crystal	space group	theory	V/N [Å³ per atom]
Cs3H2F	Immm	r²SCAN	30.2
TaWNbRu	F-43m	GGA-PBEsol	15.8
Cd2OS	P3m1	HSE	20.6
3R-niobium disulphide	R3m	optB88-vdW	19.9